When Mg-doped monoclinic HfO2 (P21/c) with Mg on 9.38% of cation sites and charge-compensating vacancies on 4.69% of O sites (stress-free, one quasi-random Hf29Mg3O61 cell) is calculated with DFT-PBEsol (remark: not checked against measurements), the shortest edge length of the pseudo-cubic unit cell is 5.112 angstrom, the intermediate pseudocubic lattice constant is 5.129 angstrom and the largest pseudocubic lattice parameter is 5.269 angstrom.
When orthorhombic LuCoGe2 in #63 (r2SCAN structure, axes a < c < b) is calculated with LAK + Boltzmann transport with a constant mean free path (remark: the same calculation in r2SCAN missed its lab check; so anisotropic that a polycrystal's value can lie far from the mean), the apparent carrier concentration from the magnitude of the mean Hall coefficient at 295 K is 3.83 ×10²² cm⁻³ and the μ_Hall/ℓ (T = 295 K, MFP ℓ in nm) is 1.23 cm²/Vs.
When Pbcn-phase Hf0.5Zr0.5O2 with Ge substituting 37.5% of the cations (stress-free, one quasi-random Ge12Hf10Zr10O64 cell) is calculated with r2SCAN+rVV10, the ECN of O is 2.7 and the mean bond length of oxygen atoms is 2.000 angstrom.
We ran r2SCAN+rVV10 on the reaction NH3(g) → N(surface) + 3/2 H2(g) on N/Cu(111) with 18.2 N atoms nm⁻² adsorbed on the originally clean surface (0.66 nm² cell) (remark: this method missed its lab check; a rebuilt layer, which a real surface needn't reach) and found that its mean ΔE_rxn from zero up to this coverage is 2.06 eV.
We ran r2SCAN + T-matrix and Boltzmann transport on P on Sb's site in zinc-blende GaSb in F-43m (neutral, 1e20 defects/cm³) (remark: this method missed its lab check) and found that its k_L (T = 200 K) is 37.3 W m-1 K-1, its k_L (T = 400 K) is 19.9 W m-1 K-1 and its k_L (T = 600 K) is 13.0 W m-1 K-1.
We ran DFT-PBEsol on RP Sr4Ti3O10 ((001) film at -0.5% biaxial strain, space group Cmce, the ideal Ruddlesden-Popper cell's axes a ≤ b, single domain at 0 K and fixed strain) (remark: the same calculation in r2SCAN+rVV10 missed its lab check) and found that its lowest principal value of the static dielectric constant κ is 42.5, its intermediate principal static dielectric constant is 244 and its highest principal value of the static permittivity tensor is 268.
We ran rev-vdW-DF2//r2SCAN+rVV10 on the reaction HfCl4 → HfCl3* + Cl* at a full inhibitor layer of HCOOH (bound by HCOOH + OH* → CHO2* + H2O; 6.7 per nm²), less one molecule per cell, on amorphous HfO2 film surface with an areal OH density of 6.7/nm² (1.19 nm² cell) (remark: not checked against measurements; from a constrained structure, not a true saddle; one patch of a glass that a learned potential made) and found that its ΔE_TS (vs. separated reactants) is 0.00 eV, its barrier height measured from the adsorbed state is 1.08 eV and its TS energy on the inhibited surface relative to that on the uninhibited surface, each at its best site is 1.76 eV.
We ran rev-vdW-DF2 on the band of the Si-O stretch of OH bonded to Si (mixed with the motion of the slab's own bonds; the lower in wavenumber of 2 such; one mode per cell) at the reacting site after the step O-H* + SiMe2(NMe2)2 → O-SiMe(NMe2)2* + CH4 on OH-terminated α-cristobalite SiO2(101) with 4.9 single Si-OH groups per nm² (1.6 nm² cell) (remark: the product may have lower forms) and found that its average length of the bonds undergoing the stretching vibration is 1.646 angstrom.
We ran DFT-r2SCAN on a V_Si center in orthorhombic Si2N2O in #36 (net spin 0 μB at charge 0 and 1 μB at charge -1, in a metastable form at charge 0) (remark: a lower electronic state was found; one charge is never the lowest (negative U); such values missed their lab check) and found that its emission FWHM at 0 K for electron capture in charge state 0 is 0.43 eV.
When SiBr2I⁻ formation by electron attachment to gas-phase SiHBr2I with loss of a neutral hydrogen atom is calculated with CCSD(T)//ωB97X-D3(BJ) (remark: not checked against measurements), the minimum energy thermochemically required for the reaction at 0 K is 0.51 eV.
We ran r2SCAN+rVV10//rev-vdW-DF2 on CH2CCHC* → CH2CCC* + H* on Co/Si-terminated CoSi(100) (remark: the same calculation in rev-vdW-DF2 missed its lab check; the slab's lower magnetic state isn't used) and found that its forward barrier E_a,fwd, referenced to the adsorbed reactant is 1.14 eV.
We ran LAK + Landauer transport on the C54 TiSi2(001) / 2.6 O atoms per nm² / bcc Mo(110) junction (listed from the bottom up, matched at 4:11 surface cells, strained by up to 2%, each crystal's close-packed rows turned from the last one's by 13°, with a the shortest axis and c the longest) (remark: the same calculation in r2SCAN missed its lab check on sharp joins of pure metals; an idealized interface) and found that its ASR (area-specific resistance) is 2.18 fΩ m², its mean electron reflection coefficient for incidence from the bottom TiSi2 layer is 47.6 %, its ⟨R⟩ for electrons impinging from the top Mo lead is 74.5 % and its ballistic Landauer conductance per unit area is 0.2800 ×10¹⁵ S/m².
We ran DFT-PBEsol on the hop of a host Si atom into an adjacent Si vacancy in orthorhombic IrSi in #62 (2.71 Å jump with fractional vector -0.36, -0.5, -0.13) (remark: not checked against measurements; the crystal distorts easily, so it may depend on the cell; may depend on the cell's size) and found that its activation barrier for the jump is 1.15 eV.
When the Si–O bond-breaking reaction of the HF2⁻ anion with the zirconium silicate cluster Si(OH)3-OZr(OH)3 in water (3 further explicit waters, etchant at 1 mol/L, associative path) is calculated with PBE0-D3(BJ)/SMD//B3LYP-D4 (remark: this method missed its lab check; includes the metal's uptake of water; the metal may hold too few waters; forms with a further bridge, which can be much lower, were left out), the free energy of the product complex with respect to the isolated reactants at 25 °C is -26.8 kJ mol⁻¹.
When the surface step NH3* + F* → NH2* + HF* on the Al/Ni-terminated (110) face of NiAl is calculated with rev-vdW-DF2 (remark: this method missed its lab check), the activation energy relative to the separately adsorbed reactants is 1.33 eV.
We ran r2SCAN + a Boltzmann size-effect model on Ta2Si in I4/mcm ((001) top surface, current in that plane and perpendicular to [100], single crystal with fully diffuse surfaces) (remark: not checked against measurements; its bulk resistivity comes from a calculation that missed its lab check) and found that its square-wire resistivity at 295 K and 5 nm linewidth is 77.5 μΩ cm, its square-wire resistivity at 295 K and 10 nm linewidth is 60.2 μΩ cm and its square-wire resistivity at 295 K and 20 nm linewidth is 51.3 μΩ cm.